Simulation summary

When perovskite BaTiO3 ((110) film at 0% biaxial strain, space group R3m, pseudocubic axes a ≤ b) is calculated with r2SCAN+rVV10 (remark: not checked against measurements; the cell is polar, so this may be a frozen ferroelectric's response), the P_ionic from formal oxidation states is 23.6 μC/cm².
We ran r2SCAN+rVV10 on (Ga + Cl)-doped rutile TiO2 (8-f.u. cell, 1 Ti replaced with Ga, 1 O replaced with Cl) (most stable configuration found, cell and ions fully relaxed, Cm symmetry, ideal rutile axes (a ≤ b)) (remark: not checked against measurements; the cell is polar, so this may be a frozen ferroelectric's response; undoped rutile TiO2 comes out much too soft; includes local shifts around the defects) and found that its P_ionic from formal oxidation states is 24.1 μC/cm².
When rutile TiO2–HfO2 with (110) superlattice ordering (1/1 cation monolayers per period, unstressed, Pm symmetry, axes as in the undistorted rutile cell, a ≤ b) is calculated with r2SCAN+rVV10 (remark: not checked against measurements; the cell is polar, so this may be a frozen ferroelectric's response; undoped rutile TiO2 comes out much too soft), the P_ionic from formal oxidation states is 18.4 μC/cm².
When anatase TiO2 with 1 Sc for Ti and 1 interstitial Li in 8 formula units (lowest arrangement found, stress-free, space group Cmm2, the ideal anatase cell's axes a ≤ b) is calculated with LDA (remark: not checked against measurements; functionals give different space groups; the cell is polar, so this may be a frozen ferroelectric's response; includes local shifts around the defects), the P_ionic from formal oxidation states is 2.4 μC/cm².
We ran r2SCAN+rVV10 on TiO2 in its rutile form (coherent (111) epilayer on IrO2, C2/m symmetry, axes referred to the ideal rutile cell, a ≤ b) (remark: not checked against measurements; functionals disagree on whether it's polar; its symmetry isn't settled; undoped rutile TiO2 comes out much too soft) and found that its P_ionic from formal oxidation states is 0.0 μC/cm².
We ran GGA-PBEsol on rutile TiO2 with 1 Y for Ti and 1 Cl for O in 8 formula units (lowest arrangement found, stress-free, space group Cm, the ideal rutile cell's axes a ≤ b) (remark: not checked against measurements; the cell is polar, so this may be a frozen ferroelectric's response; undoped rutile TiO2 comes out much too soft; includes local shifts around the defects) and found that its P_ionic from formal oxidation states is 18.8 μC/cm².
We ran LDA on a (001)-oriented SrTiO3/BaZrO3 perovskite superlattice (1 and 1 cation planes in turn, stress-free, space group Pc, pseudocubic axes a ≤ b) (remark: not checked against measurements; the cell is polar, so this may be a frozen ferroelectric's response; omits the quantum motion that keeps real SrTiO3 non-polar) and found that its P_ionic from formal oxidation states is 16.0 μC/cm².
When TiO2:Zr (rutile, 1 Zr_Ti in 8 f.u.) ((110) film at +2% biaxial strain, space group Cm, the ideal rutile cell's axes a ≤ b) is calculated with LDA (remark: not checked against measurements; functionals disagree on how polar it is; for one orientation of the dopants; the cell is polar, so this may be a frozen ferroelectric's response; its symmetry isn't settled; undoped rutile TiO2 comes out much too soft; includes local shifts around the defects), the P_ionic from formal oxidation states is 2.2 μC/cm².
When a perovskite cell of 8 SrTiO3 units with 4 of its strontium atoms replaced by barium (one quasi-random cell, (001) film clamped to the lattice of LaNiO3, space group P42mc, pseudocubic axes a ≤ b) is calculated with GGA-PBEsol (remark: not checked against measurements; functionals give different forms of the perovskite cell; for one orientation of the dopants; the cell is polar, so this may be a frozen ferroelectric's response; omits the quantum motion that keeps real SrTiO3 non-polar; includes local shifts around the defects), the P_ionic from formal oxidation states is 47.6 μC/cm².
We ran r2SCAN+rVV10 on perovskite BaTiO3 with 1 Ga for Ti and 1 Nb for Ti in 8 formula units (lowest arrangement found, stress-free, space group Cm, pseudocubic axes a ≤ b ≤ c) (remark: not checked against measurements; the cell is polar, so this may be a frozen ferroelectric's response; includes local shifts around the defects) and found that its P_ionic from formal oxidation states is 16.0 μC/cm².
When an anatase TiO2 supercell of 16 formula units with 1 Ti replaced by Be and 1 O vacancy (lowest-energy config. found, stress σ = 0, s.g. P1, ideal anatase axes a ≤ b) is calculated with GGA-PBEsol (remark: not checked against measurements; the cell is polar, so this may be a frozen ferroelectric's response; includes local shifts around the defects), the P_ionic from formal oxidation states is 6.6 μC/cm².
We ran LDA on rutile TiO2 with 1 Sn for Ti in 8 formula units ((101) film clamped to the lattice of MoO2, space group P1, the ideal rutile cell's axes) (remark: not checked against measurements; for one orientation of the dopants; the cell is polar, so this may be a frozen ferroelectric's response; undoped rutile TiO2 comes out much too soft; includes local shifts around the defects) and found that its P_ionic from formal oxidation states is 4.5 μC/cm².
When anatase TiO2 co-doped with 1 Be and 2 Ta on Ti sites per 8 formula units (lowest-energy config. found, stress σ = 0, s.g. P1, ideal anatase axes a ≤ b) is calculated with LDA (remark: not checked against measurements; the cell is polar, so this may be a frozen ferroelectric's response; includes local shifts around the defects), the P_ionic from formal oxidation states is 9.3 μC/cm².
When anatase TiO2 with 1 Hf for Ti in 8 formula units ((101) film at +2% biaxial strain, space group P1, the ideal anatase cell's axes) is calculated with LDA (remark: not checked against measurements; the cell is polar, so this may be a frozen ferroelectric's response; includes local shifts around the defects), the P_ionic from formal oxidation states is 1.2 μC/cm².
We ran LDA on a perovskite cell of 4 SrTiO3 units with 1 of its titanium atoms replaced by hafnium (P4 phase in a (001) film epitaxially constrained to the SrVO3 lattice, referred to pseudocubic axes a ≤ b) (remark: not checked against measurements; for one orientation of the dopants; the cell is polar, so this may be a frozen ferroelectric's response; omits the quantum motion that keeps real SrTiO3 non-polar; includes local shifts around the defects) and found that its P_ionic from formal oxidation states is 12.7 μC/cm².
When anatase TiO2 co-doped with 1 Nd and 1 Ta on Ti sites per 8 formula units (lowest-energy config. found, stress σ = 0, s.g. P1, ideal anatase axes a ≤ b) is calculated with GGA-PBEsol (remark: not checked against measurements; the cell is polar, so this may be a frozen ferroelectric's response; includes local shifts around the defects), the P_ionic from formal oxidation states is 5.7 μC/cm².
We ran GGA-PBEsol on TiO2:Ge (rutile, 1 Ge_Ti in 8 f.u.) (P1 phase, epitaxially strained in the (101) plane to match MoO2, axes of the ideal rutile parent cell) (remark: not checked against measurements; the cell is polar, so this may be a frozen ferroelectric's response; undoped rutile TiO2 comes out much too soft; includes local shifts around the defects) and found that its P_ionic from formal oxidation states is 2.9 μC/cm².
When a perovskite cell of 4 SrTiO3 units with 1 of its titanium atoms replaced by zirconium (epitaxial (001) film, +2% in-plane biaxial strain, P1 symmetry, axes a_pc ≤ b_pc) is calculated with GGA-PBEsol (remark: not checked against measurements; for one orientation of the dopants; the cell is polar, so this may be a frozen ferroelectric's response; omits the quantum motion that keeps real SrTiO3 non-polar; includes local shifts around the defects), the P_ionic from formal oxidation states is 24.5 μC/cm².
When a (111)-oriented SrTiO3/CaZrO3 perovskite superlattice (2 and 2 cation planes in turn, stress-free, space group R3, pseudocubic axes a ≤ b ≤ c) is calculated with LDA (remark: not checked against measurements; the cell is polar, so this may be a frozen ferroelectric's response; omits the quantum motion that keeps real SrTiO3 non-polar), the P_ionic from formal oxidation states is 32.9 μC/cm².
When a perovskite cell of 8 CaTiO3 units with 1 of its calcium atoms replaced by magnesium (stress-free, space group Pm, pseudocubic axes a ≤ b ≤ c) is calculated with GGA-PBEsol (remark: not checked against measurements; the cell is polar, so this may be a frozen ferroelectric's response; includes local shifts around the defects), the P_ionic from formal oxidation states is 13.5 μC/cm².
We ran r2SCAN+rVV10 on a perovskite cell of 8 SrTiO3 units with 4 of its strontium atoms replaced by calcium (single SQS, (110) film under +2% biaxial strain, space group P1, pseudocubic axes a ≤ b) (remark: not checked against measurements; the perovskite cell's tilts and polarity may come from its cation order; for one orientation of the dopants; the cell is polar, so this may be a frozen ferroelectric's response; omits the quantum motion that keeps real SrTiO3 non-polar; includes local shifts around the defects) and found that its P_ionic from formal oxidation states is 30.7 μC/cm².
When anatase (TiO2)_8 containing 1 substitutional Ce at Ti positions (stress-free, space group Cmm2, the ideal anatase cell's axes a ≤ b) is calculated with LDA (remark: not checked against measurements; functionals give different space groups; the cell is polar, so this may be a frozen ferroelectric's response; includes local shifts around the defects), the P_ionic from formal oxidation states is 8.2 μC/cm².
When (Be + F)-doped rutile TiO2 (8-f.u. cell, 1 Ti replaced with Be, 2 O replaced with F) (most stable configuration found, cell and ions fully relaxed, Cm symmetry, ideal rutile axes (a ≤ b)) is calculated with GGA-PBEsol (remark: not checked against measurements; the cell is polar, so this may be a frozen ferroelectric's response; undoped rutile TiO2 comes out much too soft; includes local shifts around the defects), the P_ionic from formal oxidation states is 15.2 μC/cm².
We ran LDA on perovskite SrTiO3 with 4 La for Sr and 4 Ga for Ti in 8 formula units (one quasi-random cell, stress-free, space group P1, pseudocubic axes a ≤ b ≤ c) (remark: not checked against measurements; the cell is polar, so this may be a frozen ferroelectric's response; omits the quantum motion that keeps real SrTiO3 non-polar; includes local shifts around the defects) and found that its P_ionic from formal oxidation states is 1.8 μC/cm².
We ran LDA on the perovskite modification of SrTiO3 ((110) film at -2% biaxial strain, space group Imma, pseudocubic axes a ≤ b) (remark: not checked against measurements; functionals disagree on whether it's polar; omits the quantum motion that keeps real SrTiO3 non-polar) and found that its P_ionic from formal oxidation states is 0.0 μC/cm².
We ran r2SCAN+rVV10 on perovskite SrTiO3 with 4 Ba for Sr in 8 formula units (one quasi-random cell, (110) film at +2% biaxial strain, space group Cc, pseudocubic axes a ≤ b) (remark: not checked against measurements; for one orientation of the dopants; the cell is polar, so this may be a frozen ferroelectric's response; omits the quantum motion that keeps real SrTiO3 non-polar; includes local shifts around the defects) and found that its P_ionic from formal oxidation states is 26.1 μC/cm².
We ran GGA-PBEsol on TiO2:Sn (rutile, 4 Sn_Ti in 8 f.u.) (one SQS supercell relaxed to zero stress, Cm symmetry, parent rutile axes, a ≤ b) (remark: not checked against measurements; the cell is polar, so this may be a frozen ferroelectric's response; undoped rutile TiO2 comes out much too soft; includes local shifts around the defects) and found that its P_ionic from formal oxidation states is 7.5 μC/cm².
We ran GGA-PBEsol on a perovskite cell of 8 BaTiO3 units with 2 of its barium atoms replaced by calcium (single SQS, zero stress, space group P4mm, pseudocubic axes a ≤ b ≤ c) (remark: not checked against measurements; the perovskite cell's tilts and polarity may come from its cation order; the cell is polar, so this may be a frozen ferroelectric's response; includes local shifts around the defects) and found that its P_ionic from formal oxidation states is 30.2 μC/cm².
We ran r2SCAN+rVV10 on TiO2:Ce (rutile, 2 Ce_Ti in 8 f.u.) (one special quasirandom structure, relaxed to zero stress, P1, a ≤ b in the ideal rutile setting) (remark: not checked against measurements; the rutile cell is partly reconstructed; the cell is polar, so this may be a frozen ferroelectric's response; undoped rutile TiO2 comes out much too soft; includes local shifts around the defects) and found that its P_ionic from formal oxidation states is 9.2 μC/cm².
When (Sc + Cl)-doped rutile TiO2 (8-f.u. cell, 1 Ti replaced with Sc, 1 O replaced with Cl) (most stable configuration found, cell and ions fully relaxed, Cm symmetry, ideal rutile axes (a ≤ b)) is calculated with LDA (remark: not checked against measurements; the cell is polar, so this may be a frozen ferroelectric's response; undoped rutile TiO2 comes out much too soft; includes local shifts around the defects), the P_ionic from formal oxidation states is 14.3 μC/cm².
When a perovskite cell of 4 SrTiO3 units with 1 of its strontium atoms replaced by barium ((110)-oriented Pm film, misfit strain u_m = +2%, pseudocubic lattice vectors ordered a ≤ b) is calculated with GGA-PBEsol (remark: not checked against measurements; for one orientation of the dopants; the cell is polar, so this may be a frozen ferroelectric's response; omits the quantum motion that keeps real SrTiO3 non-polar; includes local shifts around the defects), the P_ionic from formal oxidation states is 25.7 μC/cm².
We ran LDA on rutile TiO2 with 2 Al for Ti and 1 O vacancy in 16 formula units (lowest arrangement found, (110) film at -1% biaxial strain, space group Fmm2, the ideal rutile cell's axes a ≤ b) (remark: not checked against measurements; the rutile cell can't hold a distortion that may lower it; functionals disagree on how polar it is; for one orientation of the dopants; the cell is polar, so this may be a frozen ferroelectric's response; undoped rutile TiO2 comes out much too soft; includes local shifts around the defects) and found that its P_ionic from formal oxidation states is 6.3 μC/cm².